DFT results

optB88-vdW//rev-vdW-DF2 predicts that the dissociation of adsorbed HCOOH into adsorbed COOH and H on CO-precovered Ru(0001) (9.8 CO per nm²) (1.02 nm² of surface per periodic cell) (remark: not checked against measurements) has a reaction energy E<sub>rxn</sub>, non-interacting separate adsorbates of 0.09 eV.